Simulation summary

Within PET-OMAD-S (machine-learned potential), monoclinic KSbO2 (C2/c) (remark: without LO-TO splitting) is found to have a highest-frequency Γ mode without LO–TO splitting of 570 1/cm.
Ag2Si (P4/nmm) was studied in DFT-PBEsol (remark: without LO-TO splitting), where its highest-frequency Γ mode without LO–TO splitting equals 299 1/cm.
Within HSEsol, B2 AlNi (Pm-3m) (+2.25% shear strain between [001] and [110]) (remark: without LO-TO splitting) is found to have a highest-frequency Γ mode without LO–TO splitting of 316 1/cm.
YTeH (P-6m2) was studied in SevenNet-0+D3(BJ) (machine-learned potential) (remark: without LO-TO splitting), where its highest-frequency Γ mode without LO–TO splitting equals 943 1/cm.
BaNiO3 (P63mc) (+1.6% uniaxial strain along [1-100]) was studied in DFT-r2SCAN (remark: doubtful; without LO-TO splitting), where its highest-frequency Γ mode without LO–TO splitting equals 646 1/cm.
tetragonal Cd2RuTa3 (P4/mmm) was studied in DFT-PBEsol (remark: without LO-TO splitting), where its highest-frequency Γ mode without LO–TO splitting equals 171 1/cm.
Within SevenNet-0 (machine-learned potential), CrMo2Os6Si3 (Immm) (on the lattice of CrMo2Fe6Si3) (remark: doubtful: it relaxed to a cell whose proportions differ from the given one's by over 8%; without LO-TO splitting) is found to have a highest-frequency Γ mode without LO–TO splitting of 417 1/cm.
Within DFT-r2SCAN, monoclinic NbGaO4 (C2/m) (+1.5% biaxial strain in the (001) plane) (remark: without LO-TO splitting) is found to have a highest-frequency Γ mode without LO–TO splitting of 917 1/cm.
cubic PtScAs (F-43m) was studied in DFT-PBEsol (remark: without LO-TO splitting), where its highest-frequency Γ mode without LO–TO splitting equals 245 1/cm.
tetragonal ZnPtTi (P4mm) was studied in DFT-PBEsol (remark: without LO-TO splitting), where its highest-frequency Γ mode without LO–TO splitting equals 286 1/cm.
Within DFT-r2SCAN, tetragonal NiCoBaSb2 (I-4m2) (remark: without LO-TO splitting) is found to have a highest-frequency Γ mode without LO–TO splitting of 205 1/cm.
Y2SSe2 (R-3m) (on the lattice of Bi2SSe2) was studied in DFT (LDA) (remark: without LO-TO splitting), where its highest-frequency Γ mode without LO–TO splitting equals 256 1/cm.
Within DFT-HSE06, Hg2Zn2SeTe3 (P-4m2) (remark: without LO-TO splitting) is found to have a highest-frequency Γ mode without LO–TO splitting of 188 1/cm.
tetragonal Zn3S2Te (I-4m2) (-1% uniaxial strain along [001]) was studied in DFT-PBEsol (remark: without LO-TO splitting), where its highest-frequency Γ mode without LO–TO splitting equals 303 1/cm.
Within PET-OMat-S (machine-learned potential), V2MoCu (Fm-3m) (remark: without LO-TO splitting) is found to have a highest-frequency Γ mode without LO–TO splitting of 252 1/cm.
Within DFT-HSE06, trigonal YCaNaF6 (P3) (remark: without LO-TO splitting) is found to have a highest-frequency Γ mode without LO–TO splitting of 427 1/cm.
Within DFT-PBEsol, tetragonal Sn2C (I-4m2) (remark: without LO-TO splitting) is found to have a highest-frequency Γ mode without LO–TO splitting of 602 1/cm.
cubic InHf3 (Pm-3n) (at 6 GPa) was studied in DFT-PBEsol (remark: without LO-TO splitting), where its highest-frequency Γ mode without LO–TO splitting equals 217 1/cm.
Within DFT-HSE06, rhombohedral In2GaNaCl6 (R-3) (remark: without LO-TO splitting) is found to have a highest-frequency Γ mode without LO–TO splitting of 291 1/cm.
Within DFT-r2SCAN, monoclinic MgSr5S6 (C2/m) (-2.4% uniaxial strain along [010]) (remark: without LO-TO splitting) is found to have a highest-frequency Γ mode without LO–TO splitting of 271 1/cm.
Within rVV10, trigonal PtSn2S2Se4 (P3m1) (remark: doubtful: differences from other cells or methods may come from unequal k-meshes, smearings or other settings; without LO-TO splitting) is found to have a highest-frequency Γ mode without LO–TO splitting of 287 1/cm.
Within DFT-PBEsol, LiSnN (P63mc) (remark: without LO-TO splitting) is found to have a highest-frequency Γ mode without LO–TO splitting of 535 1/cm.
Within DFT-HSE06, CaF2-type Al2Pt (remark: without LO-TO splitting) is found to have a highest-frequency Γ mode without LO–TO splitting of 296 1/cm.
hexagonal Al3Pt2Sc (P6/mmm) was studied in DFT-PBEsol (remark: without LO-TO splitting), where its highest-frequency Γ mode without LO–TO splitting equals 522 1/cm.